DFT results

## AsInS3Se (P1)
DFT (PBEsol) results
volume per atom: 25.7 Å³ per atom

## Cl6Cs2Ru (Fm-3m)
SevenNet-l3i5 (machine-learned potential) results
volume per atom: 32.1 Å³ per atom

## ZrTiO4 (P-421m)
rigid-ion Morse (force field) results
volume per atom: 11.6 Å³ per atom

## F6NaRe (Fm-3m)
DFT (PBEsol) results
volume per atom: 18.3 Å³ per atom